DFT results

Formula & Space group & Case & Functional & Remark & Surface energy γ [J/m²] \\
\hline
Sc3RhNi2Sn3 & No. 189 & (10-10) surface, 12.6 Å film & DFT-PBEsol & - & 1.7 \\
TaPtAl & No. 216 & (110) surface, 10.6 Å film & rMS-RPBEl & doubtful: it includes the strain energy of another functional's geometry & 2.5 \\
Hf2PtGe2 & No. 12 & (010) surface, 8.1 Å film & DFT-PBEsol & - & 2.0 \\
L12 Fe3Ni & Pm-3m & (111) surface, 6.0 Å film & DFT-PBEsol & - & 2.6 \\
Ca4S3 & No. 166 & (10-11) surface, 10.2 Å film & DFT-HSE06 & doubtful: it includes the strain energy of another functional's geometry & 1.0 \\
Mg3ZnO4 & No. 129 & (100) surface, 7.5 Å film & DFT-PBEsol & - & 2.1 \\
RuRhPt2Al4 & No. 99 & (110) surface, 10.9 Å film & mBEEF & doubtful: it includes the strain energy of another functional's geometry & 1.7 \\
Sr4CaS5 & No. 139 & (100) surface, 4.2 Å film & mBEEF & doubtful: it includes the strain energy of another functional's geometry & 0.7 \\
Ag4Al5 & No. 139 & (100) surface, 8.6 Å film & DFT-PBEsol & - & 1.0 \\
Rh3Cu & P-6m2 & (11-20) surface, 5.3 Å film & DFT-r2SCAN & - & 2.5 \\
Hf6CuTe2 & No. 189 & (10-10) surface, 13.0 Å film & DFT-r2SCAN & - & 1.4 \\
In4NP2As & Cm & (010) surface, 10.1 Å film & r2SCAN+rVV10 & - & 0.7 \\